DFT results

Formula; Space group; System; Theory; Remark; Result; expt.
CuMg; #221; -; optB88-vdW; -; "electronic density of states near the Fermi level (within about 0.2 eV) 0.295 states/eV per atom; average electron speed at the Fermi level 11.84 10⁵ m/s"; -
Ag2CdSn; #156; ε_biax = +3% in the (10-10) plane; GGA-PBE; doubtful; E_strain 1.069 meV/atom; -
ZrHfMo4N6; P-3m1; -1% uniaxial strain along [0001]; GGA-PBEsol; -; average strain perpendicular to the loading direction 0.277 %; -
Pb4S2SeTe; Pm; -; revTPSS; doubtful; harmonic mean of the directional hole effective masses 0.388 m_0; -
In3AlP2As2; #8; ε_biax = -2% in the (001) plane; PET-OMat-S (machine-learned potential); -; "E_strain 6.798 meV/atom; mean in-plane stress (negative in compression) -2.094 GPa"; -
CdSnSi2O6; #15; ε_biax = -1.2% in the (001) plane; r²SCAN; -; "longest Cd–X distance (X = first-shell neighbor) 2.392 Å; εzz (z normal to the (001) plane) 0.670 %"; -
TiSSe; #10; -; r²SCAN+D3(BJ); -; ⟨d⟩ from the Ti site to its 6 NNs 2.480 Å; -
CdTiPAs; R3m; -1% biaxial strain in the (0001) plane; PET-MAD-S 1.6 (machine-learned potential); without LO-TO splitting; ω_max(Γ) 425 cm^-1; -
ordered Zr0.5Ti0.5O2; #65; ε_biax = -1.6% in the (100) plane; PET-MAD-S 1.6 (machine-learned potential); -; "E_strain 10.20 meV/atom; mean in-plane stress (negative in compression) -9.047 GPa"; -
ScSbSe2Te; #10; -; PBE+D3(BJ); doubtful: the gap is so narrow that the bands may be inverted; harmonic mean of the directional hole effective masses 0.255 m_0; -
InAlS3; #8; -; revPBE+D3(BJ); -; theoretical minimum vertical band gap 1.671 eV; -
AuIn2; Fm-3m; -1% biaxial strain in the (001) plane; GGA-PBE; -; "electronic density of states near the Fermi level (within about 0.2 eV) 0.353 states/eV per atom; average electron speed at the Fermi level 11.33 10⁵ m/s; E_strain 1.111 meV/atom; mean in-plane stress (negative in compression) -0.785 GPa"; -
AlB5N6; Amm2; -; GFN1-xTB (tight binding); doubtful: it relaxed to a cell whose proportions differ from the given one's by over 8%; V/N 10.9 Å³ per atom; -
LaYAl2O6; #155; uniaxial [11-20] strain of +2.4%; r²SCAN+D3(BJ); doubtful: the cells may differ in a second way, such as a distortion that only some of them made, so their differences needn't come from the stated change; "wavenumber of the lowest-lying optical phonon at the Brillouin zone centre (negative if imaginary) -78.88 cm^-1; mean clamped-ion dielectric constant 4.153"; -
Ti2CuAl; #65; at a pressure of 2 GPa; r²SCAN; -; "lattice constant a 5.370 Å; b-axis lattice constant 7.688 Å; c-axis length 2.877 Å; crystal density 5.207 g/cm³; average nearest-neighbor distance ⟨dNN⟩ 2.685 Å; smallest first-neighbour distance of copper 2.685 Å"; -
Co2InGe; Fm-3m; -; GGA-PBEsol; -; formation energy 0.04 eV per atom; -
Ti2Ni2GeSi3; Pm; +2% uniaxial strain along [100]; GGA-PBE; -; "electronic density of states near the Fermi level (within about 0.2 eV) 0.622 states/eV per atom; E_strain 2.695 meV/atom; uniaxial stress (tension positive) 3.282 GPa"; -
rock-salt TaC; Fm-3m; -; revPBE; -; formation energy -0.66 eV per atom; formation enthalpy = -35 kcal/mol (298 K)
HgPbSeTe; #160; -; LAK; doubtful: it includes the strain energy of another functional's geometry; formation energy -0.25 eV per atom; -
Fe5Co2Pt2Pd; #123; -; PET-OMat-S (machine-learned potential); -; "G_VRH 78.25 GPa; polycrystalline Young's modulus (Hill) 205.1 GPa; stiffness matrix element C11 276.2 GPa; stiffness matrix element C12 103.5 GPa; stiffness matrix element C13 152.6 GPa; stiffness matrix element C33 254.8 GPa"; -
B2NP; P-6m2; at 1 GPa; LDA; -; electron band mass 0.10 m_0; -
MnTe; Cmc21; +1.5% uniaxial strain along [010]; GGA-PBEsol; -; "lattice constant a 4.357 Å; b-axis lattice constant 7.488 Å; c-axis length 7.149 Å; crystal density 5.198 g/cm³; average nearest-neighbor distance ⟨dNN⟩ 2.660 Å; smallest first-neighbour distance of tellurium 2.660 Å"; unstrained MnTe (hexagonal, P63/mmc): density = 6 g/cm³ (298 K)
In3SbSeTe5; #8; -; GGA-PBE; -; ⟨d⟩ from the In site to its 6 NNs 3.025 Å; -
YScB2S6; #148; -; PET-OMat-S+D3(BJ) (machine-learned potential); -; V/N 20.1 Å³ per atom; -